1. trigonal AlInNAs (space group P3m1, No. 156): LDA calculated bandgap energy 0.00 eV
2. cubic ZnMg3O4 (space group Pm-3m, No. 221), under biaxial strain of +1% in the (001) plane: rigid-ion Morse (force field) minimum optical phonon frequency ω_min at the Γ point (imaginary modes negative) 174.4 1/cm
3. cubic Cs2Te (space group Fm-3m, No. 225): HSE06 calculated bandgap energy 2.54 eV; vs expt.: Cs2Te (Pnma): band gap = 3.3 eV
4. LuPtCu4 (space group F-43m): PBEsol calculated bandgap energy 0.00 eV